{"formula": "ZrGeTeSe3", "sg": "Cmc2_1, no. 36", "xc": "r2SCAN + SOC", "remark": "The undoped crystal's own electrons and holes change the coefficient by 10 μV/K or more up to 10¹⁸ per cm³ at 600 K and up to 10¹⁹ at 900 K, and the second set's often at heavier doping and lower temperature too. Those values hang on the gap, and on giving electrons and holes the same relaxation time. r2SCAN usually makes a gap too narrow. HSE06 gives these bands a gap of 0.86 eV", "S_undoped(300 K) with DOS scattering [μV K⁻¹]": 392, "S_undoped(600 K) with DOS scattering [μV K⁻¹]": 256, "S_undoped(900 K) with DOS scattering [μV K⁻¹]": 195}
{"formula": "ordered Ga0.875Al0.125As", "sg": "F-43m, no. 216", "xc": "HSE06 + SOC", "S_undoped(900 K) with DOS scattering [μV K⁻¹]": -767}
{"formula": "InS", "sg": "P63/mmc", "xc": "HSE06 + SOC", "S_undoped(900 K) with DOS scattering [μV K⁻¹]": -910}
{"formula": "ordered Hg0.25Cd0.75Te", "sg": "P-4m2, no. 115", "xc": "HSE06 + SOC", "S_undoped(600 K) with DOS scattering [μV K⁻¹]": -694, "S_undoped(900 K) with DOS scattering [μV K⁻¹]": -459}
{"formula": "MgCd2O3", "sg": "Cc", "xc": "r2SCAN + SOC", "remark": "The undoped crystal's own electrons and holes change the coefficient by 10 μV/K or more up to 10¹⁸ per cm³ at 900 K, and the second set's often at heavier doping and lower temperature too. Those values hang on the gap, and on giving electrons and holes the same relaxation time. r2SCAN usually makes a gap too narrow. HSE06 gives these bands a gap of 2.01 eV", "S_undoped(600 K) with DOS scattering [μV K⁻¹]": -834, "S_undoped(900 K) with DOS scattering [μV K⁻¹]": -533}
{"formula": "Ca3InP3", "sg": "Pnma, no. 62", "xc": "HSE06 + SOC", "S_undoped(900 K) with DOS scattering [μV K⁻¹]": -676}
{"formula": "ZnSiAsP", "sg": "Cc, no. 9", "xc": "r2SCAN + SOC", "S_undoped(900 K) with DOS scattering [μV K⁻¹]": -57}
{"formula": "AlGeTe", "sg": "R-3m, no. 166", "xc": "HSE06 + SOC", "S_undoped(600 K) with DOS scattering [μV K⁻¹]": -757, "S_undoped(900 K) with DOS scattering [μV K⁻¹]": -324}